r²SCAN+rVV10 run on C18H22N2O6 [C2] finished: N-site V_zz = -7.69 ×10²¹ V/m², η of the EFG at N = 0.08, magnitude of the N quadrupole coupling constant = 3.80 MHz, highest N NQR frequency = 2.93 MHz
DFT (r2SCAN) run on TiHf₃Sc₃N₈ [R3̄m] finished: Sc-site V_zz = -0.89 ×10²¹ V/m², η of the EFG at Sc = 0.04, magnitude of the Sc quadrupole coupling constant = 4.75 MHz, highest Sc NQR frequency = 1.02 MHz, Hf-site V_zz = -8.24 ×10²¹ V/m², η of the EFG at Hf = 0.44